First-principles data

formula, space group, case, theory, remark, result
V2SiO5, I41/amd, "Cd substituting for V, 1 in 8", DFT-r2SCAN, -, cell parameter a 5.390 Å; c-axis lattice parameter 12.46 Å; mean distance between the dopant and its 6 nearest neighbours 2.250 Å; change in cell volume per atom 1.321 %
Nb3Rh, P4/mmm, "W_Nb center (next to 8 Nb), 1/24 substitution", DFT-r2SCAN, -, cell parameter a 4.528 Å; c-axis lattice parameter 3.267 Å; mean distance between the dopant and its 8 nearest neighbours 2.771 Å; change in cell volume per atom -0.295 %
GeSe2, C2/m, -, r2SCAN+D3(BJ), doubtful: a label or description may not fit the structure that was computed, cell parameter a 11.10 Å; unit-cell parameter b 6.134 Å; c-axis lattice parameter 6.214 Å
IrPdCo2Si2, P4mm, -, DFT-r2SCAN, -, cell parameter a 3.529 Å; c-axis lattice parameter 5.998 Å; volumetric mass density 10.51 g/cc; average nearest-neighbor distance ⟨dNN⟩ 2.321 Å; average distance between Co and its 8 nearest neighbours 2.401 Å